Crystal	Symmetry	Case	Functional	Remark	Result
Tl2LiAgIBrCl2	Pmm2	-	hybrid DFT (HSE06)	-	density ρ 5.386 g/cc; average nearest-neighbour interatomic distance 2.800 Å; lattice parameter along the a axis 4.402 Å; b lattice parameter 5.489 Å; cell parameter along the c axis 10.22 Å; avg. NN distance (Br) 2.746 Å
SrScSb	I4/mmm, #139	Hf_{Sc} center, 1 of 10 replaced	DFT (PBEsol)	doubtful: the cells may be in different spin or electronic states, so their differences needn't come from the stated change	substitution energy E_sub 0.77 eV
NbS2	-	sheet	r2SCAN+SOC	-	E_vac − EF 5.49 eV
MnAsS4	-	Si_{As} center in a sheet, 1 of 6 replaced	DFT (r2SCAN)	-	E_vac − EF 5.77 eV